one W adatom at the A step of Ru(0001), the step with a square microfacet; transition-state theory on r²SCAN+rVV10 with PBEsol's prefactor (remark: this method missed its lab check on barriers; the adatom is metastable, as it's lower once it enters or rearranges the surface; the slab's magnetism may be an artefact); Γ_hop per path for step descent at 25 °C: 2.1e-10 s⁻¹; Γ_hop per path for step descent at 100 °C: 5.7e-06 s⁻¹; Γ_hop per path for step descent at 250 °C: 0.65 s⁻¹; Γ_hop per path for step descent at 400 °C: 420 s⁻¹
clean TiN(100), reaction benzotriazole → C6H5N3* (with its ring open), 1.16 nm² cell; rev-vdW-DF2//r²SCAN+rVV10 (remark: not checked against measurements); energy of the adsorbed products relative to the separated reactants: -1.67 eV
Ru(dmbd) adsorbed on Ru/Si-terminated CsCl-type RuSi(110), dmbd: 2,3-dimethylbutadiene; rev-vdW-DF2; q_ads (Bader): -0.28 e; work function change upon adsorption at one adsorbate per 0.97 nm²: -0.88 eV; upper end of the adsorbate's harmonic vibrational spectrum: 3107 cm^-1
amorphous InGaZnO4 (cooled at 270 K/ps), Ga atom (with a share of the trapped electrons; neighbours O at 1.86, 1.86 and 1.88 Å; nearest metal Zn at 2.45 Å; 1.96 Å from the defect) at an O vacancy (charge 0; the missing O was bonded to 1 In, 1 Ga and 1 Zn; nearest metals Zn at 1.3 Å, Ga at 2.0 Å, In at 2.4 Å, Ga at 3.2 Å and Ga at 3.5 Å); LAK ΔSCF on r²SCAN geometries (remark: not checked against measurements; a learned potential made the glass); ΔBE(Ga 2p) relative to the Ga mean in the defect-free film: -0.42 eV
the gas-phase dissociation SnMeEt⁻ → SnMe⁻ + C2H5; ωB97M-V//ωB97X-D3(BJ) (remark: not checked against measurements); dissociation energy D_0: 2.08 eV
bare W(110), reaction Mo(CO)6 → Mo(CO)5* + CO* at a full inhibitor layer of acetylacetone (enol) (bound by Hacac → C5H7O2* + ½ H2; 2.7 per nm²), 1.48 nm² cell; rev-vdW-DF2//r²SCAN+rVV10 (remark: not checked against measurements; from a constrained structure, not a true saddle; other bonds change too; the inhibitors move aside, over an unknown barrier; the top may be a constrained point on the way into the layer); TS energy relative to separated reactants: 1.95 eV; ETS(inhibited) − ETS(uninhibited), each at its best site: 6.79 eV
elemental silicon, defect pair of substitutional nitrogen and substitutional boron, charge -1, spin 1/2, about C3v symmetry, nucleus: Si with 4 Si at 2.35 to 2.36 Å, 8.13 Å from the atom with the most spin, mean of 3 alike; r²SCAN on HSE06 geometries (remark: sensitive to the k-mesh); integrated spin magnetization in the atom's Voronoi volume: 0.004 electrons
aqueous Si–Si hydrolysis of the silicon model cluster Si(OH)₃–SiH₃, 2 further explicit waters, in pure water, associative path; PBE0-D3(BJ)/SMD//B3LYP-D4 (remark: this method missed its lab check; a structure keeps a stray imaginary mode); Gibbs free energy of intermediate 3 (bond cleaved, new group on the central atom) relative to the separated reactants at 25 °C: 81.7 kJ mol⁻¹
gaseous PdI2, name: palladium diiodide; PBE0-D3(BJ)//ωB97X-D3(BJ) (remark: not checked against measurements); first vertical ionization energy: 8.68 eV; adiabatic ionization energy (AIE) including structural rearrangement of the cation: 8.50 eV; AEA: 3.85 eV
amorphous indium gallium oxide (3:1 In:Ga) with one O replaced by Cl, at an O site originally bonded to Ga at 1.84 Å, Ga at 1.98 Å, In at 2.24 Å, In at 2.43 Å, Fermi level at the conduction band minimum, against ½Cl2 and ½O2; r2SCAN (remark: a learned potential made the glass; not checked against measurements; one site in one model; includes a lasting rearrangement of the glass); ΔEf (charge +1): 1.74 eV; ΔEf (charge -1): 2.97 eV
Ga₃Pt₂ (P-3m1), r2SCAN structure; LAK + Boltzmann transport with a constant mean free path (remark: the same calculation in r2SCAN missed its lab check); effective carrier density derived from the magnitude of the averaged Hall coefficient at 295 K: 1.49 ×10²² cm⁻³; Hall mobility per nm of mean free path at 295 K: 2.45 cm²/Vs
gas-phase oxidative-addition pathway from RhCl(PF₃)₂ + HCl to RhHCl₂(PF₃)₂; transition-state theory with Eckart tunneling on PW6B95-D3(BJ)//ωB97X-D3(BJ) (remark: the same calculation in ωB97M-V missed its lab check on rates; overstated, as the saddle lies below the reactants; may be far slower at low pressure); log10 of the bimolecular rate constant in cm³/(molecule·s) at 100 °C (high-pressure limit): -12.2; log10 of the bimolecular rate constant in cm³/(molecule·s) at 200 °C (high-pressure limit): -12.4; log10 of the bimolecular rate constant in cm³/(molecule·s) at 300 °C (high-pressure limit): -12.5; log10 of the bimolecular rate constant in cm³/(molecule·s) at 400 °C (high-pressure limit): -12.5
3C-carborundum, aluminum replacing silicon, in its lowest form at each charge; r2SCAN (remark: not checked against measurements); V_rel (q = 0): 3.6 Å3; rate of change of formation energy with (001) in-plane biaxial tensile strain at charge 0: -69 meV/%; rate of change of the formation energy with uniaxial-stress tensile strain along [110], q = 0, lowest value over orientations: -60 meV/%; strain sensitivity of the defect formation energy under [110] uniaxial tensile stress, signed maximum over orientations (q = 0): -13 meV/%
antipolar orthorhombic (Pbca) Hf0.5Zr0.5O2 with Al on 6.25% of the cation sites and compensating vacancies on 1.56% of the O sites, clamped to the polar phase's (111) plane at 0% biaxial strain, in its own lowest orientation, one quasi-random Hf15Zr15Al2O63 cell; r²SCAN+rVV10 (remark: not checked against measurements); shortest cell edge in the pseudocubic setting: 4.992 angstrom; pseudocubic lattice parameter bpc, with apc ≤ bpc ≤ cpc: 5.056 angstrom; length of the longest pseudocubic cell edge: 5.219 angstrom
amorphous In-Ga-Zn oxide (In:Ga:Zn = 2:1:1), O atom (bonded to 1 In, 1 Ga and 2 Zn at 1.89 to 2.47 Å), defect-free, quenched sample 6; r2SCAN (remark: such values missed their lab check; a learned potential made the glass); ¹⁷O QCC (C_Q): 4.59 MHz; η (EFG): 0.60
the gas-phase protolysis TiBr4 + (CH3)2NNH2 → Ti(CH3N(CH3)NH)Br3 + HBr; ωB97X-D3(BJ); length of the reacting Ti–Br bond in the first reactant: 2.30 angstrom; Mayer bond order of the reacting Ti-Br bond in the first reactant: 1.24; net charge on the Ti atom in reactant 1 by Hirshfeld partitioning: 0.30 e; d(H–N) of the reacting bond in the second reactant: 1.01 angstrom; MBO of the reacting H–N bond in reactant 2: 0.99
reaction Si₂H₅(NiPr₂)(g) + e⁻ → NiPr₂⁺(g, rearranged) + Si₂H₅(g) + 2e⁻, parent molecule: (diisopropylamino)disilane; CCSD(T)//ωB97X-D3(BJ) (remark: not checked against measurements); thermodynamic threshold energy at 0 K: 8.77 eV
H₃PO₄-assisted SiF₃-NHSiH₃ + H2O reaction (aqueous Si–N cleavage, silicon nitride cluster model), 3 further explicit waters, etchant at 1 mol/L, associative path; DLPNO-CCSD(T)/CBS//B3LYP-D4 plus ωB97M-V/SMD solvation (remark: this method missed its lab check); Gibbs free energy of the reactant complex relative to the separated reactants at 25 °C: 23.2 kJ mol⁻¹; Gibbs free energy of the first intermediate (adduct) relative to the separated reactants at 25 °C: 25.1 kJ mol⁻¹; relative Gibbs energy of TS2 (2 H transfers, 25 °C, separated reactants = 0): 56.3 kJ mol⁻¹; Gibbs free energy of the second intermediate (adduct) relative to the separated reactants at 25 °C: -6.5 kJ mol⁻¹; Gibbs energy ΔG of transition state 3 (silicon–oxygen bond formation) at 25 °C with respect to the reactants at infinite separation: 13.7 kJ mol⁻¹; relative free energy ΔG of the adduct INT3 at 25 °C with the separated reactants as reference: -14.5 kJ mol⁻¹
formation of MoO* and OH* from MoO(OH)* on (10-11)-oriented hexagonal MoSi₂ with a terminating Si layer; r²SCAN+rVV10//rev-vdW-DF2 (remark: the same calculation in rev-vdW-DF2 missed its lab check; the barrier may be far too high, as the path may not begin at the reactant's lowest pose); forward barrier Ea,fwd, referenced to the adsorbed reactant: 1.09 eV
platinum cluster (n = 4) on a bare TaC(100) substrate, unreacted with the surface; PBEsol (remark: the same calculation in r2SCAN+rVV10 missed its lab check); energy of the heaped or upright form less the flat-lying form: 0.13 eV
α-cristobalite SiO2(101) with 4.9 single silanols per nm², reaction O-SiH3* + H → O-SiH2* + H2 (hydrogen abstraction by a radical; following O-H* + SiH3(NiPr2) → O-SiH3* + HNiPr2; the grafted Si is bonded to one O of the surface), 1.63 nm² cell; RPBE//r²SCAN+rVV10 (remark: not checked against measurements); E_act (adsorbed reactants → TS): 0.02 eV; ETS relative to the separated reactants: 0.08 eV; ΔE‡_rev (adsorbed products → TS): 0.73 eV; overall barrier for reaction and desorption, taken as the largest uphill energy difference from any earlier to any later state: 0.08 eV
organosilicate glass (SiCOH) with CH3/Si = 1/3 (Si₃₀C₁₀O₅₅H₃₀ model), one NO molecule, at one cell's bottleneck, centred 1.45 Å from the nearest atom of the undisturbed glass, closest contact N to H 2.37 Å; PBE0-D3(BJ) on r²SCAN+rVV10 geometries (remark: not checked against measurements; the glass is a bond-switching model; the search can miss sites where the gas takes an electron or reacts); permeation energy barrier ΔE_perm (top of the easiest pathway through the glass, with the free gas as zero): 0.45 eV
magnesium aluminum oxide spinel, boron replacing oxygen; r2SCAN (remark: the spin is unsure); number of singly occupied orbitals in the -2 charge state: 1; number of singly occupied orbitals in the -3 charge state: 0.0
anatase TiO₂ co-doped with 2 Y and 1 Mo on Ti sites per 8 formula units, lowest arrangement found, stress-free; LDA (remark: the same calculation in r2SCAN+rVV10 missed its lab check; the anatase cell is partly reconstructed; these methods wrongly put other TiO2 phases below rutile); ΔE_tot w.r.t. the rutile-type phase: -95.3 meV per formula unit